AgZn2GaSe4 in I-42m; HSE06 hybrid DFT; calculated direct gap Eg^dir 1.84 eV
Ba2SiTe4 in P2_1/m; HSE06 hybrid DFT; calculated direct gap Eg^dir 1.90 eV